First-principles data

Compound	Functional	Remark	Result
the gas-phase reaction WCp2H2 + H2O → WCpH2(OH) + CpH	CCSD(T)//PBE0-D3(BJ)	not checked against measurements; the barrier from the reactants' complex may be much higher	activation enthalpy at 298 K (one step, from separated reactants) 177.1 kJ/mol
gas-phase reaction BEt3 + H2S → BEt2(SH) + C2H6	PBE0-D3(BJ)	not checked against measurements; the barrier from the reactants' complex may be much higher	activation enthalpy at 298 K (one step, from separated reactants) 61.5 kJ/mol; activation entropy at 298 K and 1 bar (one step, from separated reactants) -162 J/(mol K)